Calculated properties

## Si(100)-(2×1), with one H on each dimer atom, reaction Si-H* + Ti(NMe2)4 → Si-NMe2* + TiH(NMe2)3 (ligand's swap with surface hydrogen), 1.18 nm² cell
r2SCAN+rVV10 results
outward dipole moment change Δμ per cell after the reaction step, relative to the surface before it, excluding any gas-phase product: 0.19 e Å

## Ge(111) with a monolayer of H (one on each outermost Ge atom), etch step (*Ge)GeH3 + H2O(g) → *GeH + GeH3(OH)(g) (H2O breaking the last Ge-Ge back bond), periodic slab with a lateral area of 1.25 nm²
r2SCAN+rVV10 results
Δμ_⊥ per cell (initial surface → TS, outward positive): 0.44 e Å
Hirshfeld partial charge on the reacting oxygen in the transition state: -0.16 e
Hirshfeld partial charge on the reacting hydrogen in the transition state: 0.10 e
outward surface dipole change per cell from before to after the step, with any gas-phase product removed: -0.01 e Å

## F-terminated α-quartz SiO2(0001) (9.7 F/nm²), etch step (*O)SiF3 + H(g) → *O• + SiHF3(g) (H• breaking the last Si-O back bond, from the Si side; once the site has reacted with 1 HF), periodic slab with a lateral area of 1.44 nm²
r2SCAN+rVV10 results
Δμ_⊥ per cell (initial surface → TS, outward positive): 0.00 e Å
outward surface dipole change per cell from before to after the step, with any gas-phase product removed: 0.04 e Å